{"compound": "GaN", "system": "B–Be complex (B(Ga)–Be(Ga)), in its lowest form at each charge", "method": "HSE06", "remark": "not checked against measurements", "relaxation volume ΔV_rel of the 0 charge state [Å^3]": -16.1, "biaxial strain coefficient of the formation energy, (001) plane, tensile strain positive, charge state q = 0 [meV/%]": 382, "strain sensitivity of the defect formation energy under [100] uniaxial tensile stress, signed minimum over orientations (q = 0) [meV/%]": 128, "strain sensitivity of the defect formation energy under [100] uniaxial tensile stress, signed maximum over orientations (q = 0) [meV/%]": 134}